DFT results

crystal	case	method	remark	result
bare W(110)	MoOF4 adsorbed on a full inhibitor layer of aniline (bound by aniline → C6H6N* + ½ H2; 2.7 per nm²), less one molecule per cell,, 1.48 nm² cell, gas at 10 Pa	transition-state theory on r2SCAN+rVV10	not checked against measurements; with estimated vibrations	log10 of the equilibrium fractional coverage of the molecular (non-dissociated) precursor state at 400 °C, ignoring its reactions 0.0
bare Ru(0001) versus amorphous SiO2 with 4.1 F per nm²	initial uptake of (1-ethyl-1,4-cyclohexadiene)(ethylbenzene)ruthenium with no inhibitor, precursor at 10 Pa	transition-state theory on optB88-vdW//r2SCAN+rVV10 (no better than guessing on published processes)	r2SCAN+rVV10 missed its lab check on sticking probabilities; first steps on ideal surfaces, not a film's selectivity; one patch of a glass that a learned potential made; the slab has a lower form; this approach missed its lab check on selectivity; uptake on Ru(0001) may be too high; uptake on fluorinated SiO2 is rough	base-10 logarithm of the ratio of the uptake rate on Ru(0001) to that on fluorinated SiO2 at 150 °C 30.2; base-10 logarithm of the ratio of the uptake rate on Ru(0001) to that on fluorinated SiO2 at 250 °C 24.1; base-10 logarithm of the ratio of the uptake rate on Ru(0001) to that on fluorinated SiO2 at 350 °C 20.0
hydroxylated hexagonal La2O3(0001), with 10.0 OH per nm²	HfCl4 adsorbed on a full inhibitor layer of aniline (bound by aniline + OH* → C6H6N* + H2O; 3.3 per nm²), 1.20 nm² cell	rev-vdW-DF2//r2SCAN+rVV10	not checked against measurements; the slab has a lower form; the surface has many forms, and lower ones may exist	energy change on adsorption of the intact molecule (negative if bound) -0.53 eV
TiN (100), bare	reaction C3H7O* + H2 → iPrOH + H* at a full inhibitor layer of isopropanol (bound by iPrOH → C3H7O* + ½ H2; 5.0 per nm²), 1.78 nm² cell, gas at 10 Pa	transition-state theory on optB88-vdW//r2SCAN+rVV10	r2SCAN+rVV10 missed its lab check on layers' densities and losses; the reference surface relaxed to a lower form	log10 of the net turnover frequency in s⁻¹ at 150 °C, neglecting competing reactions -13.1; log10 of the net turnover frequency in s⁻¹ at 250 °C, neglecting competing reactions -9.0; log10 of the net turnover frequency in s⁻¹ at 350 °C, neglecting competing reactions -6.4; log10 of the net turnover frequency in s⁻¹ at 450 °C, neglecting competing reactions -4.5
HfO2(-111) (monoclinic, chlorinated, terminal Cl 2.3/nm², bridging Cl 6.9/nm²)	(cyclopentadienyl)tris(dimethylamido)hafnium adsorbed, 1.31 nm² cell, gas at 10 Pa	transition-state theory on r2SCAN+rVV10	not checked against measurements; includes the strain of a crowded layer	log10 of the equilibrium fractional coverage of the molecular (non-dissociated) precursor state at 250 °C, ignoring its reactions -8.8
non-crystalline Al2O3 with 7.2 surface OH groups per square nanometer	Mo(CO)6 adsorbed on a full inhibitor layer of trimethoxy(phenyl)silane (bound by SiPh(OMe)3 + H* → SiC8H11O2* + CH4O; 1.8 per nm²), 1.11 nm² cell	transition-state theory on HSE06-D3(BJ)//r2SCAN+rVV10	not checked against measurements; one patch of a glass that a learned potential made; the slab has a lower form; with estimated vibrations	Arrhenius E_des for intact molecular desorption at 250 °C 0.50 eV; decadic logarithm of the molecular desorption rate constant in s⁻¹ at 150 °C 10.4; decadic logarithm of the molecular desorption rate constant in s⁻¹ at 250 °C 11.6; decadic logarithm of the molecular desorption rate constant in s⁻¹ at 350 °C 12.3
rutile SnO2(110), hydroxylated (terminal OH: 4.7 nm⁻², bridging OH: 4.7 nm⁻²)	MoO2Cl2 adsorbed on a full inhibitor layer of (dimethylamino)trimethylsilane (bound by SiMe3(NMe2) + H* → SiC3H9* + C2H7N; 2.3 per nm²), 1.29 nm² cell	r2SCAN+rVV10	not checked against measurements; sensitive to the slab's thickness	energy change on adsorption of the intact molecule (negative if bound) -0.38 eV
model of the native oxide film on cobalt, wurtzite CoO(0001) with bridging OH at a surface density of 5.7 nm⁻²	reaction C6H11O* + H2O → C6H12O + OH* at a full inhibitor layer of 3-hexyne (bound by hexyne + H* → C6H11*; 2.8 per nm²), 1.40 nm² cell, gas at 10 Pa	transition-state theory on HSE06-D3(BJ)//r2SCAN+rVV10	r2SCAN+rVV10 missed its lab check on layers' densities and losses; a higher saddle may lie on the way; the top comes before the co-reactant splits	log10 of the rate constant of the reverse reaction in s⁻¹ at 250 °C 9.9; decadic logarithm of the reaction probability per incident molecule at 250 °C -9.5
clean cobalt (0001) surface	reaction CoCp2 → C10H9Co* + H* (by C-H scission; CoCp2 = bis(cyclopentadienyl)cobalt) at a full inhibitor layer of butanethiol (bound by BuSH → C4H9S* + ½ H2; 6.1 per nm²), 1.47 nm² cell, gas at 10 Pa	transition-state theory on rev-vdW-DF2//r2SCAN+rVV10	not checked against measurements; a surface atom is drawn up, over an unknown barrier; from a constrained structure, not a true saddle; its electronic state is in doubt; the final products' energy is unknown; with estimated vibrations	log10 of the net turnover frequency in s⁻¹ at 150 °C, neglecting competing reactions -64.9; log10 of the net turnover frequency in s⁻¹ at 250 °C, neglecting competing reactions -52.7; log10 of the net turnover frequency in s⁻¹ at 350 °C, neglecting competing reactions -44.5
clean copper (111) surface	reaction HfCl4 → HfCl3* + Cl* at a full inhibitor layer of isopropanol (bound by iPrOH → C3H7O* + ½ H2; 3.4 per nm²), less one molecule per cell,, 1.48 nm² cell	r2SCAN+rVV10	-	net Bader charge of the reacting Cu atom at the TS 0.08 e; net Bader charge of the reacting Hf atom at the TS 2.17 e; net Bader charge of the reacting Cl atom at the TS -0.59 e
bare NiSi(010) surface, indexed in Pnma with b as the shortest axis	reaction MoO2Cl2 → MoO2Cl* + Cl*, 1.13 nm² cell	rev-vdW-DF2//r2SCAN+rVV10	not checked against measurements; the slab has a lower form	energy change of reaction from isolated reactants to adsorbed products -3.19 eV
a-MoO3 with 4.1 OH/nm² (Mo native oxide model)	H2O adsorbed on a full inhibitor layer of butanethiol (bound by BuSH + OH* → C4H9S* + H2O; 4.1 per nm²), 1.46 nm² cell	transition-state theory on HSE06-D3(BJ)//r2SCAN+rVV10	r2SCAN+rVV10 missed its lab check on layers' densities and losses; one patch of a glass that a learned potential made	Arrhenius E_des for intact molecular desorption at 250 °C 0.66 eV; decadic logarithm of the molecular desorption rate constant in s⁻¹ at 150 °C 7.9; decadic logarithm of the molecular desorption rate constant in s⁻¹ at 250 °C 9.4; decadic logarithm of the molecular desorption rate constant in s⁻¹ at 350 °C 10.4; decadic logarithm of the molecular desorption rate constant in s⁻¹ at 450 °C 11.1
bare Ir(111)	reaction HfCl4 → HfCl3* + Cl* at a full inhibitor layer of aniline (bound by aniline → aniline*; 1.3 per nm²), 1.59 nm² cell, gas at 10 Pa	transition-state theory on r2SCAN+rVV10	not checked against measurements; with estimated vibrations	Arrhenius Ea of the reaction from the adsorbed state at 250 °C 0.58 eV; log10 of the pre-exponential factor for the reaction from the adsorbed state in s⁻¹ at 250 °C 13.1; log10[k(250 °C)/s⁻¹] for the adsorbed precursor state reacting 7.5; log10 of the rate constant of the reverse reaction in s⁻¹ at 250 °C 8.2; log₁₀ of the forward reaction rate per surface site (s⁻¹) at 250 °C, back reaction ignored 4.1
bare WC(0001), ending in W	tetrakis(ethylmethylamido)hafnium adsorbed, 0.88 nm² cell	r2SCAN+rVV10	a lower, reacted state exists; crowded by its periodic images	shortest N–W distance between the molecule and the surface (N in the molecule, W in the surface) 2.37 Å; maximum fractional increase in the molecule's Hf-N bond length upon adsorption 6 %; net Bader charge of the adsorbed molecule -0.44 e
clean ruthenium (0001) surface	reaction [C5H14NSi]* + Ru(acac)3 → acac* + [C5H14NSi]Ru(acac)2* (Ru(acac)3 = tris(acetylacetonato)ruthenium) at a full inhibitor layer of (dimethylamino)trimethylsilane (bound by SiMe3(NMe2) → SiC5H14N* + ½ H2; 1.9 per nm²), 1.57 nm² cell, gas at 10 Pa	transition-state theory on optB88-vdW//r2SCAN+rVV10	not checked against measurements; from a constrained structure, not a true saddle; with estimated vibrations	log10[k(250 °C)/s⁻¹] for the adsorbed precursor state reacting -26.3
Si(110), with one H on each top Si atom versus methylated amorphous SiO2 (a model of SiOCH), with 2.8 Si-CH3 and 1.4 OH per nm²	initial uptake of tricarbonyl(2,3-dimethylbutadiene)ruthenium with no inhibitor, precursor at 10 Pa	transition-state theory on HSE06-D3(BJ)//r2SCAN+rVV10 (no better than guessing on published processes)	r2SCAN+rVV10 missed its lab check on sticking probabilities; first steps on ideal surfaces, not a film's selectivity; one patch of a glass that a learned potential made; the limits are for a further step that takes 1 s or no time; the slab may have a lower form; this approach missed its lab check on selectivity; uptake on SiOCH may be too low	lower limit of log10 of the uptake rate on Si(110) terminated with H divided by that on SiOCH at 150 °C -4.6; lower limit of log10 of the uptake rate on Si(110) terminated with H divided by that on SiOCH at 250 °C -3.5; lower limit of log10 of the uptake rate on Si(110) terminated with H divided by that on SiOCH at 350 °C -2.6; upper-bound log10 uptake-rate ratio, Si(110)-H to SiOCH, at 150 °C -1.4; upper-bound log10 uptake-rate ratio, Si(110)-H to SiOCH, at 250 °C 1.3; upper-bound log10 uptake-rate ratio, Si(110)-H to SiOCH, at 350 °C 2.5